First-principles data

Crystal, Case, Method, Remark, Result
"bare cubic TaN(100), distorted", "reaction [C2H6N]* + HfCl4 → Cl* + [C2H6N]HfCl3 at a full inhibitor layer of bis(dimethylamino)dimethylsilane (bound by SiMe2(NMe2)2 → SiC4H12N* + C2H6N*; 1.3 per nm²), 1.54 nm² cell, gas at 10 Pa", transition-state theory on optB88-vdW//r2SCAN+rVV10, "not checked against measurements; from a constrained structure, not a true saddle; in the adsorbed product the ligand only bridges to the surface; its electronic state is in doubt; the ideal slab's distortion is peculiar to this cell; the true top may be higher; with estimated vibrations", "log10 of the net rate per site in s⁻¹, ignoring competing reactions (150 °C) -3.4; log10 of the net rate per site in s⁻¹, ignoring competing reactions (250 °C) -0.7; log10 of the net rate per site in s⁻¹, ignoring competing reactions (350 °C) -0.5"
amorphous HfO2 with 6.7×10¹⁴ OH/cm², "tetrakis(dimethylamido)hafnium adsorbed on a full inhibitor layer of pinacolborane (bound by HBpin + H* → BC6H12O2* + H2; 3.3 per nm²), 1.19 nm² of surface per supercell", r2SCAN+rVV10, one patch of a glass that a learned potential made, shortest distance from the molecule's H to an inhibitor's H 2.24 Å; height of the precursor's Hf above the undisturbed layer's top heavy atom 2.0 Å; net Bader charge of the adsorbed molecule 0.00 e
bare Ru(0001), "reaction Ru(EtCp)2 → C14H17Ru* + H* (by C-H scission; Ru(EtCp)2 = bis(ethylcyclopentadienyl)ruthenium) at a full inhibitor layer of acetone (bound by acetone → C3H5O* + ½ H2; 4.4 per nm²), less one molecule per cell,, 1.57 nm² cell", r2SCAN+rVV10, "an unconfirmed saddle; the inhibitors move aside, over an unknown barrier", reacting C-H distance at the transition state 1.56 Å; reacting H-Ru distance at the transition state 1.68 Å; reacting C-Ru distance at the transition state 2.16 Å
amorphous SiO2 with 4.1×10¹⁴ OH/cm², "reaction Ru(tmm)(CO)3 → Ru(tmm)(CO)2* + CO (Ru(tmm)(CO)3 = tricarbonyl(trimethylenemethane)ruthenium) at a full inhibitor layer of octylphosphonic acid (bound by OctPO3H2 + OH* → PC8H18O3* + H2O; 4.1 per nm²), 1.45 nm² supercell, gas pressure 10 Pa", transition-state theory on ωB97M-V//r2SCAN+rVV10, "not checked against measurements; from a constrained structure, not a true saddle; one patch of a glass that a learned potential made; the final products' energy is unknown; the slab has a lower form; with estimated vibrations", "log10 of the net rate per site in s⁻¹, ignoring competing reactions (150 °C) -65.7; log10 of the net rate per site in s⁻¹, ignoring competing reactions (250 °C) -53.5; log10 of the net rate per site in s⁻¹, ignoring competing reactions (350 °C) -45.2"